First-principles data

At the DFT (LDA) level, HfZrSnSe6 in P3m1 shows a density of states within about 0.2 eV of the Fermi level of 0.390 states/eV per atom. According to LDA (VWN), AlNb₄ in Fmmm, #69 has a density of states within about 0.2 eV of the Fermi level of 0.984 states/eV per atom. At the SG4 level, Ta3W2CN4 in P3m1 shows a density of states within about 0.2 eV of the Fermi level of 0.233 states/eV per atom. At the DFT-HSE06 level, ordered YP₀.₂₅Sb₀.₇₅ in Cmmm, #65 shows a density of states within about 0.2 eV of the Fermi level of 0.086 states/eV per atom. At the DFT-r2SCAN level, D022 Al₃V in I4/mmm, #139 (+3.6% shear strain between [100] and [001]) shows a density of states within about 0.2 eV of the Fermi level of 0.215 states/eV per atom, a mean Fermi velocity of 2.031 10⁵ m/s, an energy relative to the unstrained cell of 6.782 meV/atom and a shear stress of 4.192 GPa. According to DFT-r2SCAN, BiGaNa in C2/m, #12 (+2.4% shear strain between [100] and [010]) has a density of states within about 0.2 eV of the Fermi level of 0.069 states/eV per atom and an energy relative to the unstrained cell of 0.192 meV/atom. According to r2SCAN-L, CrRu2Ir6 in C2/m (+1.6% biaxial strain in the (001) plane) has a density of states within about 0.2 eV of the Fermi level of 0.977 states/eV per atom. According to DFT-HSE06, Bi₃Tl₄Sb in I4/mmm, #139 has a density of states within about 0.2 eV of the Fermi level of 0.455 states/eV per atom. At the DFT-PBEsol level, L12 Ru₃Nb (+2.4% uniaxial strain along [110]) shows a density of states within about 0.2 eV of the Fermi level of 1.137 states/eV per atom, a mean Fermi velocity of 4.659 10⁵ m/s and a uniaxial stress, positive in tension of 7.870 GPa. According to SCAN, LaPtGaN in P4/nmm (+1.2% uniaxial strain along [100]) has a density of states within about 0.2 eV of the Fermi level of 0.300 states/eV per atom. According to TPSS, Ru₂B₃ in P6₃/mmc, #194 has a density of states within about 0.2 eV of the Fermi level of 0.189 states/eV per atom. According to DFT-r2SCAN, W2B in I4/mcm (-2.25% uniaxial strain along [001]) has a density of states within about 0.2 eV of the Fermi level of 0.549 states/eV per atom, an energy relative to the unstrained cell of 8.073 meV/atom and a uniaxial stress, positive in tension of -9.259 GPa. According to rev-vdW-DF2, SnZrSSe₃ in Cm, #8 (+1.6% biaxial strain in the (100) plane, other dimensions held) has a density of states within about 0.2 eV of the Fermi level of 0.299 states/eV per atom, an energy relative to the unstrained cell of 4.818 meV/atom and a mean in-plane stress, positive in tension of 1.724 GPa. According to DFT (LDA), Mo3Cr2 in P4/mmm has a density of states within about 0.2 eV of the Fermi level of 0.673 states/eV per atom. At the M11-L level, Ir₇Hf in Fm-3m, #225 shows a density of states within about 0.2 eV of the Fermi level of 0.576 states/eV per atom. According to N12, Mg₂NbZr₃C₂ in P3m1, #156 has a density of states within about 0.2 eV of the Fermi level of 0.873 states/eV per atom. At the DFT-HSE06 level, TlAu₆La₂ in P-3m1, #164 (on the lattice of La2Au6Al) shows a density of states within about 0.2 eV of the Fermi level of 0.356 states/eV per atom, a shear modulus (Hill average) of 19.69 GPa, a Young's modulus (Hill average) of 55.90 GPa, an elastic constant C11 of 132.7 GPa, an elastic constant C12 of 95.99 GPa and an elastic constant C13 of 111.2 GPa. At the DFT-r2SCAN level, W₂V in P2₁/m, #11 shows a density of states within about 0.2 eV of the Fermi level of 0.584 states/eV per atom. According to HISS, GdCaSeS in P4mm, #99 (remark: not the ground state) has a density of states within about 0.2 eV of the Fermi level of 0.241 states/eV per atom, a spin polarisation near the Fermi level of 10.23 % and a largest spin moment on one atom of 7.112 μB. According to SOGGA11, CuTa₅ in C2/m, #12 (on the lattice of Mo5Cu) has a density of states within about 0.2 eV of the Fermi level of 0.832 states/eV per atom. At the N12 level, CrRb₃S₄ in I-43m, #217 (on the lattice of Rb3CrSe4) shows a density of states within about 0.2 eV of the Fermi level of 0.588 states/eV per atom, a spin polarisation near the Fermi level of 99.99 % and a largest spin moment on one atom of 0.946 μB. According to WC, AlCu₄ in R-3m, #166 (+3.6% shear strain between [0001] and [11-20]) has a density of states within about 0.2 eV of the Fermi level of 0.316 states/eV per atom, an energy relative to the unstrained cell of 2.551 meV/atom and a shear stress of 1.956 GPa. At the DFT-PBEsol level, Pt₂TiLaGe₂ in P-3m1, #164 (on the lattice of LaTiNi2Ge2) shows a density of states within about 0.2 eV of the Fermi level of 0.572 states/eV per atom. At the optPBE-vdW level, MoNb₄Hf₄ in I4/mmm, #139 (+2.4% uniaxial strain along [100], other dimensions held) shows a density of states within about 0.2 eV of the Fermi level of 1.487 states/eV per atom. According to DFT (LDA), IrCo₃Ti₂ in R-3m, #166 (+3.38% shear strain between [11-20] and [0001]) has a density of states within about 0.2 eV of the Fermi level of 1.417 states/eV per atom. At the DFT (LDA) level, LaAg2GeSb in P4/nmm shows a density of states within about 0.2 eV of the Fermi level of 0.186 states/eV per atom. At the DFT-PBEsol level, MoHfCN in P3m1, #156 shows a density of states within about 0.2 eV of the Fermi level of 0.373 states/eV per atom. At the DFT-PBEsol level, SrZrSb2 in R-3m (on the lattice of SrTiSb2) shows a density of states within about 0.2 eV of the Fermi level of 0.243 states/eV per atom and a mean Fermi velocity of 6.442 10⁵ m/s. At the DFT-r2SCAN level, NbW5Mo in Fmm2 shows a density of states within about 0.2 eV of the Fermi level of 0.394 states/eV per atom. At the DFT (LDA) level, Pt₇Ti in I4/mmm, #139 shows a density of states within about 0.2 eV of the Fermi level of 0.948 states/eV per atom. According to DFT-r2SCAN, InPd₂Sr in Pmma, #51 (-2% biaxial strain in the (001) plane) has a density of states within about 0.2 eV of the Fermi level of 0.385 states/eV per atom, an energy relative to the unstrained cell of 7.826 meV/atom and a mean in-plane stress, positive in tension of -2.825 GPa. At the DFT-r2SCAN level, Ge₃Si₄C₃ in R3m, #160 (at 4.5 GPa) shows a density of states within about 0.2 eV of the Fermi level of 0.139 states/eV per atom.